## Zn2HfO4 (C2/m)
r²SCAN results
per cent change in a-axis length for a unit-cell volume change of 1 per cent: 0.76
percentage b-axis strain at 1% volumetric strain: 0.17
relative change in cell parameter c (%) for a relative volume change of 1%: -0.10

## thallium aluminum molybdate (TlAlMo2O8) (P-3m1)
r²SCAN results
per cent change in a-axis length for a unit-cell volume change of 1 per cent: 0.09
relative change in cell parameter c (%) for a relative volume change of 1%: 0.82

## Ag2SnF6 (P42/mnm)
r²SCAN results
per cent change in a-axis length for a unit-cell volume change of 1 per cent: 0.51
relative change in cell parameter c (%) for a relative volume change of 1%: -0.01

## GaAlSb2 (P-4m2)
r2SCAN+rVV10 results
per cent change in a-axis length for a unit-cell volume change of 1 per cent: 0.34
relative change in cell parameter c (%) for a relative volume change of 1%: 0.32

## CaP6N12H4 (Cmce)
r²SCAN results
per cent change in a-axis length for a unit-cell volume change of 1 per cent: 0.29
percentage b-axis strain at 1% volumetric strain: 0.25
relative change in cell parameter c (%) for a relative volume change of 1%: 0.46

## N2H9InP2O8 (Fdd2)
r²SCAN results
per cent change in a-axis length for a unit-cell volume change of 1 per cent: 0.15
percentage b-axis strain at 1% volumetric strain: 0.50
relative change in cell parameter c (%) for a relative volume change of 1%: 0.35

## LaSn (Cmcm)
r²SCAN results
per cent change in a-axis length for a unit-cell volume change of 1 per cent: 0.28
percentage b-axis strain at 1% volumetric strain: 0.35
relative change in cell parameter c (%) for a relative volume change of 1%: 0.37

## SnB2O3F2 (P31m)
r2SCAN+rVV10 results
per cent change in a-axis length for a unit-cell volume change of 1 per cent: 0.13
relative change in cell parameter c (%) for a relative volume change of 1%: 0.75